Simulation summary

According to r2SCAN meta-GGA, the La-Y-Ni compound LaY3Ni4 (space group Cm) has a La–neighbour distance averaged over the 7 closest atoms of 2.936 Å and an Y–neighbour distance averaged over the 7 closest atoms of 2.912 Å. At the r2SCAN meta-GGA level, the La-Y-Rh compound La3YRh4 (space group Cm) shows a La–neighbour distance averaged over the 7 closest atoms of 3.034 Å and an Y–neighbour distance averaged over the 7 closest atoms of 3.006 Å.